DFT results

LaCrGe3 in #194
functional: DFT (r2SCAN)
Fermi-level DOS projected onto La 5d orbitals (per eV per La atom): 0.18
Fermi-level DOS projected onto La 4f orbitals (per eV per La atom): 0.097
Fermi-level DOS projected onto Cr 3d orbitals (per eV per Cr atom): 0.46
Fermi-level DOS projected onto Ge 4s orbitals (per eV per Ge atom): 0.033
Fermi-level DOS projected onto Ge 4p orbitals (per eV per Ge atom): 0.14